DFT results

With PBEsol, we obtain for a neutral N vacancy (next to 1 Hf, 3 Nb and 2 Ta) in HfTaNb4N6 (space group Pm) (24-atom cell, from the pure elements) an E$_f$ of 2.9 eV.